First-principles data

Q: What does HSE06 on r2SCAN geometries (VASP) give for Al_C at a triple Shockley stacking fault (3SSF) of type (5,3) on (0001) in SiC (silicon carbide) in P6_3mc, No. 186 (charge state -1 in 4H, measured from its bulk cubic site on whichever side of the polar fault is lower in energy, Zhdanov numbers listed towards the Si-terminated face) (remark: not checked against measurements; uncertain by about 0.01 eV from the potential step across the fault)?
A: The site energy (0.9 Å from the fault's middle towards the cation face, in cubic stacking) is 0.006 eV and the site energy (1.6 Å from the fault's middle towards the anion face, in cubic stacking) is 0.094 eV.

Task: estimate the r2SCAN (VASP) result for substitutional P on the As site at the (111) intrinsic stacking fault in GaAs (gallium arsenide) in F-43m, No. 216 (q = 0, with respect to the same defect in the bulk) (remark: not checked against measurements).
Answer: site energy (0.4 Å from the fault's middle towards the anion face, in hexagonal stacking) 0.008 eV, site energy (2.9 Å from the fault's middle towards the cation face, in hexagonal stacking) 0.008 eV, site energy (3.7 Å from the fault's middle towards the anion face, in cubic stacking) 0.000 eV and site energy (10.2 Å from the fault's middle towards the anion face, in cubic stacking) 0.000 eV

Task: estimate the r2SCAN (VASP) result for N_Ge at the (111) CTB in Ge (germanium) in Fd-3m, No. 227 (q = +1, with respect to the same defect in the bulk) (remark: not checked against measurements).
Answer: site energy (1.2 Å from the fault's middle, in hexagonal stacking) -0.017 eV, site energy (2.1 Å from the fault's middle, in cubic stacking) -0.033 eV, site energy (4.5 Å from the fault's middle, in cubic stacking) 0.012 eV and site energy (5.3 Å from the fault's middle, in cubic stacking) -0.007 eV